Computed values

Ge$_{2}$N$_{8}$SiSn$_{3}$ (#6) | PBEsol | mixing enthalpy with respect to Pm GeSi$_{2}$N$_{4}$ and Pm GeSn$_{2}$N$_{4}$ 40.13 meV per atom